Calculations on tetragonal BiIn4Sb2Se (I-42m) (-1% isotropic strain within the (100) plane) with DFT-PBEsol yield a volume of 35 Å³ per atom.